Computed values

When the point defect Ar_i in wurtzite beryllia in P63mc (in the growth that favours it most, with chemical potentials relative to the elements of 0 eV for Ar) is calculated with r2SCAN with HSE06 band edges (remark: a lower state may be missing; an unsure finite-size correction; not checked against measurements), the formation energy (charge +3, Fermi level at VBM) is 6.25 eV and the formation energy (charge -4, Fermi level at VBM) is 47.81 eV.

We ran r2SCAN+rVV10 on the reaction Si-C + CH3OH → Si-OCH3 + H-C of one molecule with one Si-C bond in organosilicate glass (SiCOH) with CH2 as a quarter of its bridges (modelled as Si32C16O48H32) (at one 1.86 Å bond picked for a low transition state, with the attacked Si bonded to 3 O and 1 C, and the leaving C to 2 H and 2 Si at angles of 108°, 111° and 114° to the bond, with the molecule beside it, before it reacts) (remark: the glass is a bond-switching model) and found that its QTAIM charge of the attacked Si center is 3.15 e, its q_Bader(leaving C) is -1.51 e, its Bader charge on the O atom of the molecule is -1.21 e and its AIM charge on the hydrogen atom being transferred is 0.64 e.

When the reaction Ti(N(CH3)2)3(Cp)* → Ti(cyclo[CCHCHCHCH])(N(CH3)2)3* + H* on Si-terminated C54-TiSi2(111) precovered with 8.8 Si per nm² (1.82 nm² cell) is calculated with rev-vdW-DF2 (remark: this method missed its lab check on clean surfaces' barriers; the search may have missed a lower arrangement of the layer; the barrier may be too low, as DFT didn't follow the whole path), the intrinsic activation energy of the surface step, from the adsorbed reactant is 1.13 eV and the transition-state energy referenced to the vapor-phase reactant is -0.35 eV.

We ran r2SCAN+rVV10 on r2SCAN geometries on the recoil ejection of Ge from the surface of H-passivated Ge(111) (one H per top-layer Ge) (kick along the outward normal to the Ge atom, which has 4 Ge-Ge bonds to the surface and lies 2.34 Å below the highest atom, 1.25 nm² cell at 0 K) (remark: the same calculation in r2SCAN missed its lab check on differences between elements' cohesive energies) and found that its unrelaxed removal energy of neutral Ge (all atoms fixed) is 7.90 eV.

We ran optB88-vdW//rev-vdW-DF2 on the reaction Mo(PhEt)2* → Mo(PhEt)* + PhEt* on Mo(110) precovered with 9.1 O per nm² (1.75 nm² cell, PhEt: ethylbenzene) (remark: the same calculation in rev-vdW-DF2 missed its lab check on clean surfaces' barriers; the path may rise further; any barrier to entering the layer is left out; only an estimate, as no saddle converged) and found that its transition-state energy referenced to the vapor-phase reactant is -0.81 eV.

We ran PBEsol on HSE06 geometries on the (P_Si–B_Si) defect complex in hafnium orthosilicate (HfSiO4) in I41/amd (charge -1, spin 1/2, about C1 symmetry, nucleus: Hf with 8 O at 2.11 to 2.27 Å, 3.48 Å from the atom with the most spin) (remark: this charge is never the stable one) and found that its integrated spin magnetization in the atom's Voronoi volume is 0.013 electrons.

We ran transition-state theory on rev-vdW-DF2//r2SCAN+rVV10 on the reaction H2 → H* + H* (dissociative adsorption) on unpassivated Cu(110) surface (1.08 nm² cell) (remark: r2SCAN+rVV10 missed its lab check on barriers) and found that its log10 of the reaction rate per free site in s⁻¹ from the gas at 1 Torr and 100 °C is -2.0, its log10 of the reaction rate per free site in s⁻¹ from the gas at 1 Torr and 200 °C is -0.7, its log10 of the reaction rate per free site in s⁻¹ from the gas at 1 Torr and 300 °C is 0.2 and its log10 of the reaction rate per free site in s⁻¹ from the gas at 1 Torr and 400 °C is 0.8.

We ran HSE06 on r2SCAN+rVV10 geometries on monoclinic (P21/c) HfO2 with La on 9.38% of the cation sites and V on 9.38% of the cation sites (stress-free, one quasi-random Hf26La3V3O64 cell) (remark: not checked against measurements; the polar phase is strongly distorted) and found that its relative energy (polar Pca2_1 phase = 0) is 0.4 meV per formula unit.

When layered hexagonal Al0.75Sc0.25N with Hf donors on 6.25% of the cation sublattice and compensating metal-site vacancies on 2.08% of it, flat layers imposed (clamped to the wurtzite phase's (0001) plane at 0% biaxial strain, one quasi-random Al32Sc12Hf3N48 cell) is calculated with HSE06 on r2SCAN+rVV10 geometries (remark: not checked against measurements), the relative energy with respect to the wurtzite film is 196.5 meV per formula unit.

When the reaction NH3* + O* → NH2* + OH* on Mo/Si-terminated tetragonal MoSi2(110) is calculated with harmonic transition-state theory on rev-vdW-DF2 (remark: this method missed its lab check on barriers), the common logarithm of the rate constant of the forward reaction in s⁻¹ per site, at 200 °C and unit coverages is 2.0, the common logarithm of the rate constant of the forward reaction in s⁻¹ per site, at 300 °C and unit coverages is 3.7, the common logarithm of the rate constant of the forward reaction in s⁻¹ per site, at 400 °C and unit coverages is 4.8 and the log10 of the reverse rate constant in s⁻¹ at 300 °C, per site at unit coverages is 9.0.

We ran optB86b-vdW on r2SCAN geometries on dissolved Pt in niobium mononitride (NbN) in P-6m2 (rich limits set by the pure elements or spontaneous vacancies, ignoring other compounds) (remark: not checked against measurements) and found that its activation energy for interstitial diffusion at equilibrium under Nb-rich conditions, referenced to the most stable site is 9.04 eV and its activation energy for interstitial diffusion at equilibrium under N-rich conditions, referenced to the most stable site is 11.71 eV.

We ran r2SCAN-D4/SMD//B3LYP-D4 with 12 explicit outer waters on the aqueous conversion of [Zr(OH)4(H2O)2] and C4H6O4 into [Zr(C4H4O4)(OH)2(H2O)2] with elimination of 2 H2O (ligand, in any protonation state: succinate) (remark: not checked against measurements, and ωB97M-V/SMD's mean absolute error on binding constants is 2.5 log units) and found that its logarithm of the equilibrium constant (log_10 K) at 25 °C is 2.5.

When the point defect Cu_i in bixbyite indium(III) oxide in Ia-3 (charge +1) is calculated with r2SCAN + T-matrix (remark: not checked against measurements; the defect's scattering is probably a little low; a charged defect's resonance can depend on the cell's size; rough, as an atom is too loosely held to be harmonic), the lowest-lying phonon scattering resonance frequency, phase-shift derived, sharp or broad is 1.3 THz.

When a surface F atom (bonded to Si, and to Al of the adsorbate; level with the adsorbate-free surface's top heavy atom) beside intact adsorbed AlCl3 on β-Si3N4(0001) slab with 6.0 F and 6.0 NH per nm² on its surface (coverage 0.67 per nm²) is calculated with HSE06 ΔSCF on r2SCAN+rVV10 geometries (remark: its lab check passed, but had no case like this), the F 1s binding energy (referenced to the vacuum level of the adsorbate-free surface, calibrated to one measured line) is 693.41 eV.

We ran HSE06 on r2SCAN+rVV10 geometries on Be/Ge co-doped rocksalt GaN with 16.7% Be and 16.7% Ge on the cation sites (stress-free, one quasi-random Ga32Be8Ge8N48 cell) (remark: the same calculation in r2SCAN+rVV10 missed its lab check) and found that its relative energy (wurtzite phase = 0) is 913.6 meV per formula unit.

We ran HSE06 on r2SCAN+rVV10 geometries on antipolar orthorhombic (Pbca) HfO2 with Mg on 6.25% of the cation sites and compensating vacancies on 3.12% of the O sites (clamped to the polar phase's (001) plane at -2% biaxial strain, in its own lowest orientation, one quasi-random Hf30Mg2O62 cell) (remark: not checked against measurements) and found that its film energy relative to the polar orthorhombic phase (Pca2_1) film is -46.0 meV per formula unit.

When an O atom (neighbours Zn at 2.08 Å (which has 5 O), In at 2.11 Å (6 O), In at 2.11 Å (5 O), In at 2.50 Å (6 O)) in amorphous In-Zn oxide (In:Zn = 2:1) (defect-free, quenched sample 5, 1 eV broadening, energy scale calibrated to ZnO's measured peak) is calculated with LAK with a full core hole on r2SCAN geometries (remark: such values missed their lab check; a learned potential made the glass), the O K-edge absorption onset at a cross section of 0.25 Mb is 531.67 eV, the O K-edge XAS centroid (528–548 eV) is 537.91 eV, the O K-edge XANES peak energy (peak 1 of 3) is 534.0 eV, the absorption peak position E_peak at the O K edge (peak 2 of 3) is 536.8 eV and the O K-edge XANES peak position (peak 3 of 3) is 539.7 eV.

When [TaO(C5H7O2)2(OH)] in aqueous solution (distorted octahedral, singlet, ligand bound by 4 carbonyl O; ligand, in any protonation state: acetylacetonate) is calculated with ωB97M-V/SMD//B3LYP-D4 with no outer waters, the lowest Wiberg bond order from Ta to the ligand's carbonyl O is 0.30, the highest Wiberg bond order from Ta to the ligand's carbonyl O is 0.59, the Ta–oxo Wiberg bond index is 1.70 and the WBI of the Ta–O(hydroxide) bond is 0.88.

We ran ωB97M-V//r2SCAN+rVV10 on the reaction Zr(HCOO)2* + F* + HCOOH(g) → Zr(HCOO)3* + HF(g) at a top Zr atom (originally bonded to 6 F; already out on the surface, 6.4 Å from its lattice site) on fluorinated monoclinic ZrO2(-111) surface at a F coverage of 18.0 nm⁻² (in a rebuilt form of the surface, 1.33 nm² cell) (remark: not checked against measurements; includes a rearrangement of the surface; the surface has many rebuilt forms, and lower ones may exist; the surface is metastable, as it has a lower form) and found that its reaction energy ΔE for taking up the ligand is -0.03 eV.

When the reaction Sn-O-H* + SiH(NMe2)3 → Sn-O-SiH(NMe2)2* + HNMe2 (next cycle's ligand exchange; following O-H* + SnCl4 → O-SnCl3* + HCl and then O-SnCl3* + H2O → O-SnCl2(OH)* + HCl and then O-SnCl2(OH)* + H2O → O-SnCl(OH)2* + HCl and then O-SnCl(OH)2* + H2O → O-Sn(OH)3* + HCl; the grafted Sn is bonded to one O and one OH of the surface) on α-cristobalite SiO2(101) surface with 4.9 single silanol groups/nm² (1.63 nm² cell) is calculated with r2SCAN+rVV10 (remark: the starting surface has a lower form), the newly formed Si–O bond distance in the final state is 1.62 Å and the newly formed H–O bond distance in the final state is 0.99 Å.

When a surface Ti atom (bonded to 5 O, and to F of the adsorbate; 2.4 Å below the adsorbate-free surface's top heavy atom) beside reacted F2 (split into 2 × F (on Ti)) on chlorinated rutile TiO2(110), with 2.6 terminal Cl and 2.6 bridging Cl per nm² (coverage 0.87 per nm²) is calculated with r2SCAN+rVV10 (remark: other products may be lower), the length of the shortest titanium–oxygen bond is 1.77 Å, the maximum Ti–O bond length is 2.13 Å and the substrate–adsorbate bond distance d(Ti–F) is 1.94 Å.

We ran CCSD(T)//ωB97X-D3(BJ) on gas-phase TiCl4(CO) fragmentation yielding TiCl4 and CO (remark: not checked against measurements; some of this molecule's thresholds have a large triples correction) and found that its D_0 is -0.01 eV.

When an O atom (bonded to 2 In and 1 Zn; 2.96 Å from the defect) at an O vacancy with one H 2.5 Å away (charge -1; as H on metal; the missing O was bonded to 4 In; the metals nearest to the vacant site are In at 1.9 Å, In at 2.0 Å, In at 2.5 Å, In at 2.7 Å and Ga at 3.6 Å) in reduced-density amorphous InGaZnO4 (ρ = 5.53 g cm⁻³) is calculated with DFT-r2SCAN (remark: not checked against measurements; a learned potential made the glass; metals trap two of the electrons, and in HSE06 such forms are almost never as stable as charge +1; includes a lasting rearrangement of the glass; without the cell's charged background, about 0.2 eV higher per unit of positive charge; with the core hole its sign may differ), the initial-state oxygen 1s core-electron binding energy minus its mean value in the film without defects is -0.53 eV and the initial-state O 1s core-level binding energy shift relative to the same atom in the defect-free structure is -0.12 eV.

We ran harmonic transition-state theory on RPBE//rev-vdW-DF2 on the reaction Rh(C2H4)2(acac)* → Rh(C2H4)(acac)* + C2H4* on Rh(211) precovered with 7.9 O per nm² (1.78 nm² cell, acac: acetylacetonate) (remark: the surface itself rearranges; DFT didn't follow the whole path; may be too fast, as any rise to the separated fragments isn't counted; the reactant is unbound in this method, so this means little) and found that its log10 of the forward rate coefficient in s⁻¹ at 200 °C is -7.2, its log10 of the forward rate coefficient in s⁻¹ at 300 °C is -3.7 and its log10 of the forward rate coefficient in s⁻¹ at 400 °C is -1.2.

We ran DFT-HSE06 on the point defect K_Mg in magnesia (MgO) (remark: a charge may not be stable; the host's gap may be too narrow; not checked against measurements) and found that its (0/+) charge transition level above the VBM is 0.06 eV and its (0/+) charge transition level below the CBM is 6.47 eV.

When an ordered monolayer of the phosphonic acid C6H7O3P (R-PO(OH)2 → RPO3H* + ½ H2, R = phenyl) on bare Nb(110) (5.21 molecules per nm², 2 per cell) is calculated with r2SCAN+rVV10 on rev-vdW-DF2 geometries (remark: not checked against measurements), the work function Φ of the uncoated substrate is 4.67 eV.

When a C atom (bonded to 2 H and 2 C) of intact adsorbed Si(nPr)(OMe)3 on hydroxylated m-ZrO2(-111) slab with 4.5 bridge-bonded OH per nm² of surface (coverage 0.75 per nm²) is calculated with HSE06 ΔSCF on r2SCAN+rVV10 geometries (remark: its lab check passed, but had no case like this; a bond of the surface opens), the C 1s binding energy (referenced to the vacuum level of the adsorbate-free surface, calibrated to one measured line) is 290.24 eV.

We ran r2SCAN molecular dynamics on the recoil ejection of H from the surface of H-passivated Si(111) (one H per top-layer Si) (kick 50° from the outward normal at a random open azimuth to the H atom, which has 1 H-Si bond to the surface and is outermost, 1.15 nm² cell at 0 K, one trajectory after a recoil of 4.932 eV) and found that its H rise (t = 3.13 fs) is 0.53 Å, its H rise (t = 8.26 fs) is 1.00 Å, its H rise (t = 16.69 fs) is 1.51 Å, its H rise (t = 27.03 fs) is 2.02 Å, its H rise (t = 38.65 fs) is 2.52 Å and its H rise (t = 50.87 fs) is 3.02 Å.

When the aqueous cleavage of the B-O bond of BF2-OSi(OH)3 (a cluster model of borosilicate glass) by two HF (3 further explicit waters, etchant at 1 mol/L, its parts already together, associative path) is calculated with PBE0-D3(BJ)/SMD//B3LYP-D4 (remark: this method missed its lab check; no saddle was found, so a constrained structure stands in for it), the relative Gibbs energy of TS3 (B-O scission, 25 °C, separated reactants = 0) is 43.6 kJ mol⁻¹.

When the gas-phase ligand exchange W(CH3)6 + AlH3 → WH(CH3)5 + AlH2(CH3) is calculated with ωB97X-D3(BJ), the length of the newly formed W–H bond in the first product is 1.68 Å, the Mayer's bond order for the new tungsten-hydrogen bond in the first-listed product is 0.91, the first product's Hirshfeld charge on tungsten is 0.58 e, the r(Al–C) for the bond formed in the second product is 1.95 Å, the Mayer bond order of the second product's new aluminum–carbon bond is 1.07 and the Hirshfeld (stockholder) charge on the second product's Al atom is 0.52 e.

We ran RPBE on r2SCAN geometries on vacancy-assisted Co migration in Al3Ru2 in I4/mmm (on Ru's site, paired with a vacancy of Ru) (remark: the same calculation in r2SCAN missed its lab check; an upper bound) and found that its activation energy of diffusion at a fixed vacancy concentration is 2.87 eV.

We ran r2SCAN with a full core hole on an O atom (neighbours Ga at 1.85 Å (which has 4 O), In at 2.10 Å (6 O), In at 2.24 Å (6 O)) in In-Ga-O in the amorphous phase (In:Ga at. ratio 3:1) (defect-free, quenched sample 5, 1 eV broadening, energy scale calibrated to ZnO's measured peak) (remark: such values missed their lab check; a learned potential made the glass) and found that its O K-edge absorption onset at a cross section of 0.25 Mb is 531.80 eV, its O K-edge XAS centroid (528–548 eV) is 538.04 eV, its O K-edge XANES peak energy (peak 1 of 4) is 533.6 eV, its absorption peak position E_peak at the O K edge (peak 2 of 4) is 536.4 eV, its O K-edge XANES peak position (peak 3 of 4) is 540.7 eV and its O K-edge XANES peak energy (peak 4 of 4) is 545.0 eV.